[PBE] TaNbCN (R3m), -2% biaxial strain in the (10-10) plane: volume = 10.8 Å³/atom
[PBEsol] CuInF4 (R-3m, #166): volume = 12.2 Å³/atom
[SCAN] La2YTaO7 (Cmmm, #65), at 10 GPa: volume = 13.7 Å³/atom
[LDA] Ni3Al (Fm-3m): volume = 10.6 Å³/atom